Within OFR2, neutral Hf_Mg in MgHfPd2 [P6_3/mmc] (32-atom supercell, elemental reference states) (remark: doubtful: it includes the strain energy of another functional's geometry) is found to have an energy of formation of 0.25 eV. Within GGA-PBEsol, Ag substituting for Cu in Co7Cu [Fm-3m] (1 in 4) is found to have a N(E) within ~0.4 eV of E_F of 1.159 states/eV per atom, a spin polarization P close to the Fermi level of -66.91 %, a total spin magnetic moment of the cell of 45.29 Bohr magnetons and a largest on-site spin moment of 1.665 Bohr magnetons. Within r²SCAN, neutral Cr_Ir (site 3 of 4) in Cr2Ir9Ni [P4/mmm] (48-atom supercell, elemental reference states) (remark: doubtful) is found to have an energy of formation of 0.40 eV. NiCu2Al2 [Cm] was studied in HSE, where its theoretical band gap equals 0.00 eV. Within HSE, Al2YBiO6 [Cm] is found to have a heat of formation of -2.71 eV/atom. Neutral N_i in HfNb2WN4 [P-6m2] (supercell of 32 atoms) was studied in GGA-PBEsol, where its N(E) within ~0.4 eV of E_F equals 0.308 states/eV per atom. Cu2InAlSe4 [I-42m] was studied in GGA-PBEsol, where its bulk modulus K equals 68 GPa. Neutral H_i in Cd3Zn2S2Te3 [Cm] (supercell of 30 atoms) was studied in WC (remark: doubtful: the moment doesn't fit the electron count, so bands are partly filled on this k-mesh), where its total spin magnetic moment of the cell equals 0.778 Bohr magnetons and its largest on-site spin moment equals 0.159 Bohr magnetons. iron(II) pyroborate [P-1] was studied in r²SCAN, where its N(E) within ~0.4 eV of E_F equals 0.124 states/eV per atom, its spin polarization P close to the Fermi level equals -100 % and its largest on-site spin moment equals 3.670 Bohr magnetons. Ba4PtAg2 [C2/m] was studied in MACE-MPA-0 (machine-learned potential), where its average volume per atom equals 40.8 Å³/atom. Within GGA-PBEsol, Pd3In [Pm-3m] is found to have a N(E) within ~0.4 eV of E_F of 0.768 states/eV per atom. RuBi2O6 [C2/m] was studied in r2SCAN+SOC, where its N(E) within ~0.4 eV of E_F equals 0.281 states/eV per atom. NiHfP2 [P4/nmm] was studied in HSE03 (remark: doubtful: the average over energy may be far from the value at the Fermi level itself, and can even change the other way), where its N(E) within ~0.4 eV of E_F equals 0.290 states/eV per atom. LaYFe2CGe2(010) surface [Cm] (6.0 Å thin film) was studied in HSEsol, where its total magnetic moment per atom equals 0.66 μB/atom. Within PBEsol+SOC, ScURe4 [P63mc] (remark: doubtful) is found to have a N(E) within ~0.4 eV of E_F of 1.491 states/eV per atom, a largest on-site spin moment of 0.388 Bohr magnetons and a largest orbital moment magnitude on any atom of 0.583 Bohr magnetons. Within PBEsol+D3, neutral V_S in dimercury sulfate [P2/c] (28-atom supercell, elemental reference states) (remark: doubtful: it includes the strain energy of another functional's geometry) is found to have an energy of formation of 8.29 eV. ZrIrAs [P-6m2] was studied in PET-MAD-S 1.6 (machine-learned potential), where its frequency of the lowest Γ-point optical mode (negative values denote imaginary frequencies) equals 68.29 cm^-1. Within GGA-PBEsol, Sc2Rh6B(111) surface [Fm-3m] (18.3 Å thin film) is found to have a surface energy of 2.41 J m⁻². Within GGA-PBEsol, Zn4SiGeSe8 [I-4] is found to have a conduction-band effective mass of 0.43 m0. Within r²SCAN, Pb5MgTeSe3S2 [I4mm] is found to have a conduction-band effective mass of 0.21 m0. Within r²SCAN, Zr_Co in D019 MoCo3 (sublattice concentration 1/18) (remark: doubtful) is found to have an energy of substitution of 1.28 eV. CuInSn(110) surface [F-43m] (8.9 Å thin film) was studied in GAM (remark: doubtful: it includes the strain energy of another functional's geometry), where its surface energy equals 0.36 J m⁻². Within GGA-PBEsol, ZnSeF(100) surface [C2] (17.0 Å thin film) is found to have an electron affinity χ of 4.83 eV. Sb substituting for Se (next to 3 Cd and 1 Mg) in MgCd6ZnSe8 [I-4m2] (1 in 16) was studied in r²SCAN, where its avg. dopant–NN distance (4 neighbors) equals 2.759 Å and its relative change in mean atomic volume equals 1.396 %.